Compound & System & Theory & Remark & Result \\
\hline
α-cristobalite SiO2(101) with 4.9 single silanols per nm² & reaction O-WF5* + tBuOH → O-WF4(OtBu)* + HF (co-reactant's ligand exchange; following O-H* + WF6 → O-WF5* + HF; the grafted W is bonded to one O of the surface), 1.63 nm² cell & transition-state theory on RPBE//r2SCAN+rVV10 & r2SCAN+rVV10 missed its lab check on barriers; a higher saddle may lie on the way & common logarithm of the rate coefficient in s⁻¹ for reaction from the adsorbed state at T = 100 °C -7.8; common logarithm of the rate coefficient in s⁻¹ for reaction from the adsorbed state at T = 200 °C -3.6; common logarithm of the rate coefficient in s⁻¹ for reaction from the adsorbed state at T = 300 °C -0.9; common logarithm of the rate coefficient in s⁻¹ for reaction from the adsorbed state at T = 400 °C 1.0 \\
Na-doped CdTe (F-43m, 4.5×10²⁰ cm⁻³, 3.12% of Cd sites substituted) & regular array of uncharged dopant atoms, r2SCAN+rVV10-optimized cell of the undoped host, spin-orbit effects omitted & HSE06 on r2SCAN geometries & this method missed its lab check & computed E$_{g}$(charged) − E$_{g}$(neutral) for the undoped host with as many holes in jellium 0.000 eV; optical band gap widening (undoped host, same hole concentration, jellium background) 0.265 eV; optical effective mass for the same hole doping modelled by a uniform neutralising background instead of dopants 0.591 m_0; unscreened plasma energy of the undoped host at the same hole concentration with a jellium background 1.03 eV \\